When Se_Te in a sheet of ZrTe (1 of 18 replaced) is calculated with HSE06 (remark: doubtful), the substitution energy is -0.74 eV.
We ran PBEsol on In_Zr in cubic Zr4Co7Ge6 (Im-3m) (1 of 8 replaced) and found that its substitution energy is 2.80 eV.
When Ge_B (site 2 of 3) in monoclinic AlB5N6 (C2) (1 of 20 replaced) is calculated with r2SCAN, the substitution energy is 6.27 eV.
We ran HSE06 on Pb substituting for In in InGa2AlP4 (P3m1) (1 in 4) and found that its substitution energy is 2.01 eV.
When Hf_Y (14-fold site) in hexagonal Y5Ir3 (P63/mcm) (1 of 20 replaced) is calculated with r2SCAN, the substitution energy is -0.01 eV.
We ran MACE-MPA-0 (machine-learned potential) on Hg_Cu in orthorhombic CaLaCuTe3 (Cmcm) (1 of 6 replaced) and found that its substitution energy is 0.86 eV.
When Cu_Si in 3C-SiC (F-43m) (1 of 27 replaced) is calculated with PBEsol, the substitution energy is 4.95 eV.
We ran MACE-MPA-0+D3(BJ) (machine-learned potential) on Br_Se (site 4 of 4) in trigonal ordered In0.5Ga0.5Se (P3m1) (1 of 16 replaced) and found that its substitution energy is -0.33 eV.
When Pd_Si in hexagonal BaSi2 (P6/mmm) (1 of 24 replaced) is calculated with r²SCAN-L (remark: doubtful: it includes the strain energy of another functional's geometry), the substitution energy is -2.06 eV.
When Sn substituting for Ge (site 1 of 2) in La8Ge5Te (I-4) (1 in 10) is calculated with PBEsol, the substitution energy is 0.20 eV.
When Pb_Cu in trigonal Cu2Al3 (P-3m1) (1 of 12 replaced) is calculated with PET-OMat-S (machine-learned potential), the substitution energy is 3.32 eV.
When Ga_Ge in hexagonal TiIrGe (P-62c) (1 of 12 replaced) is calculated with SCAN+rVV10 (remark: doubtful: it includes the strain energy of another functional's geometry), the substitution energy is 0.00 eV.
We ran PET-OMAD-S (machine-learned potential) on La_Ti in Cu3Au-type TiIr3 (1 of 8 replaced) and found that its substitution energy is 3.77 eV.
When Ru_V in monoclinic ScVO4 (C2/c) (1 of 4 replaced) is calculated with PBEsol, the substitution energy is 6.19 eV.
When Na_Si in B2 RuSi (1 of 16 replaced) is calculated with MS-PBEl, the substitution energy is 2.34 eV.
We ran PBEsol on Se substituting for Te in BaAg3Te3 (R-3) (1 in 12) and found that its substitution energy is -0.19 eV.
We ran r2SCAN on Cd_Ta in θ-TaN (1 of 18 replaced) and found that its substitution energy is 5.59 eV.
We ran r2SCAN on Ge_Bi (next to 4 Bi and 4 La) in hexagonal LaGaBi2 (P6/mmm) (1 of 24 replaced) (remark: doubtful) and found that its substitution energy is 0.82 eV.
When Cl_Se in trigonal TaMo3S7Se (P3m1) (1 of 4 replaced) is calculated with BEEF-vdW (remark: doubtful: it includes the strain energy of another functional's geometry), the substitution energy is 0.57 eV.
We ran PET-OMat-S (machine-learned potential) on a vanadium-for-Zr substitution (next to 4 Hf, 4 Zn and 4 Zr) in tetragonal HfZr4Zn3 (P4/mmm) (1 of 16 replaced) and found that its substitution energy is 0.99 eV.
When I_Br in tetragonal Sr3AsClBr2 (P4/mmm) (1 of 8 replaced) is calculated with PET-OMat-S (machine-learned potential), the substitution energy is 0.83 eV.
When Se substituting for As in BaGe2As2 (P42mc) (1 in 16) is calculated with MACE-MPA-0 (machine-learned potential), the substitution energy is -0.78 eV.
We ran PBEsol on Sb substituting for Cu in SrCuO2 (Cmcm) (1 in 8) and found that its substitution energy is -0.09 eV.
We ran MACE-MPA-0 (machine-learned potential) on In_Ge in tetragonal ScZn2Ge (P4/mmm) (1 of 8 replaced) and found that its substitution energy is 0.60 eV.